Simulation summary

Within r2SCAN+D4, Vac_Cd⁰ (site 2 of 6) in monoclinic ordered Cd₀.₇₅Zn₀.₂₅S (Pm, #6) (32 atoms/cell) (remark: doubtful: the moment doesn't fit the electron count, so bands are partly filled on this k-mesh) is found to have a computed widest gap in the density of states around EF of 1.573 eV and a computed energy separation between the highest filled and lowest empty states of 0.000 eV.
the monoclinic VNb₂Se₄ (010) surface (C2/m, #12) (t_film = 3.4 Å) was studied in HSE (remark: not the ground state; doubtful), where its electron affinity χ equals 4.11 eV.
The (11-20) surface of Hf3TiP4 (P3m1) (9.0 Å film) was studied in r2SCAN+SOC, where its electronic density of states near the Fermi level (within about 0.2 eV) equals 0.493 states/eV per atom.
Within r²SCAN, Pd_Ti in orthorhombic ordered Hf₀.₅Ti₀.₅NbO₄ (Cmm2, #35) (sublattice concentration 1/4) is found to have an electronic density of states near the Fermi level (within about 0.4 eV) of 0.247 states/eV per atom, an electron spin polarization in an energy window around EF of 55.69 %, a total spin moment ms of the cell of 3.999 Bohr magnetons and a maximum local spin moment of 0.649 Bohr magnetons.
Within r²SCAN, the orthorhombic Mo₃W₂Nb (010) surface (Cmmm, #65) (t_film = 4.7 Å) is found to have a work function φ of 3.82 eV.
Within r2SCAN+SOC, the tetragonal InRh₃Mg₂ (110) surface (P4/mmm, #123) (t_film = 6.6 Å) is found to have a work function φ of 4.37 eV.
Within HSE, the tetragonal U₂N₂Te (101) surface (I4/mmm, #139) (t_film = 11.0 Å) is found to have a net magnetization of 0.80 μ_B/atom.
Within PET-OMat-S (machine-learned potential), monoclinic HgAu₂SiSTe₂Se (Cm, #8) (remark: doubtful: the cell and its end members may not have kept one structure) is found to have a ΔH_mix relative to Au₂HgSiSSe₃ (Cm) and Au₂HgSiSTe₃ (Cm) of 4.721 meV atom⁻¹.
A (001) slab of westerveldite (FeAs) (t_film = 8.9 Å) was studied in HSE (remark: not the ground state; doubtful: it includes the strain energy of another functional's geometry), where its surface energy σ equals 0.46 J m⁻².
Within HSE, the orthorhombic perovskite RuCaO₃ (001) surface (t_film = 7.9 Å) is found to have a net magnetization of 0.40 μ_B/atom.
the orthorhombic TiNi (010) surface (Pnma, #62) (t_film = 8.1 Å) was studied in LDA, where its work function φ equals 4.55 eV.
monoclinic Cu₄Ag₂AsPS₈ (Pm, #6) was studied in HSEsol, where its median of the energy distribution of optical transitions equals 5.647 eV.
tetragonal TaTiC₂ (P4mm, #99) was studied in HSE, where its electronic density of states near the Fermi level (within about 0.4 eV) equals 0.220 states/eV per atom.
Nb6VPt (I4/mmm) was studied in optB88-vdW, where its computed energy gap equals 0.00 eV.
cubic BiRb₆AsS₈ (P4̄3m, #215) was studied in revTPSS, where its conduction-band effective mass equals 0.89 m_0.
trigonal SnNbS₃Se (P3m1, #156) was studied in HSE06+D3(BJ), where its electronic density of states near the Fermi level (within about 0.4 eV) equals 0.269 states/eV per atom.
triclinic Ga₂CdSe₂Te₂ (P1, #1) was studied in r²SCAN, where its lattice constant a equals 5.993 Å, its cell length b equals 6.060 Å and its c lattice constant equals 7.007 Å.
Within HSE, the monoclinic ordered InGa₀.₅Al₀.₅Se₃ (001) surface (C2/c, #15) (t_film = 10.5 Å) is found to have an E_vac − E_VBM of 6.54 eV.
Within rVV10, a neutral Ta vacancy (site 2 of 2) in Ta2WVS8 (Pmm2) (24-atom cell, from the pure elements) is found to have a ΔEf of 4.92 eV.
A neutral Ag vacancy (next to 12 Ag) in Ag7Cu (Cmmm) (32-atom cell, Ag-rich) was studied in HSE (remark: doubtful: it includes the strain energy of another functional's geometry), where its ΔEf equals 0.76 eV.
Arᵢ⁰ in monoclinic Pt₃SrP (C2/m, #12) (30 atoms/cell) was studied in TPSS, where its electronic density of states near the Fermi level (within about 0.4 eV) equals 0.333 states/eV per atom.
Vac_Pd⁰ (next to 3 Au, 2 Fe and 7 Pd) in monoclinic AuPd₃Fe (C2/c, #15) (30 atoms/cell) was studied in GGA-PBEsol, where its electronic density of states near the Fermi level (within about 0.4 eV) equals 0.812 states/eV per atom, its electron spin polarization in an energy window around EF equals -43.74 %, its total spin moment ms of the cell equals 23.19 Bohr magnetons and its maximum local spin moment equals 3.287 Bohr magnetons.
Within GGA-PBEsol, the orthorhombic Al₆Ni₅Pt (010) surface (Cmmm, #65) (t_film = 12.3 Å) is found to have a surface energy σ of 1.79 J m⁻².
MgScPtAu (F-43m) was studied in LDA, where its electronic density of states near the Fermi level (within about 0.4 eV) equals 0.508 states/eV per atom.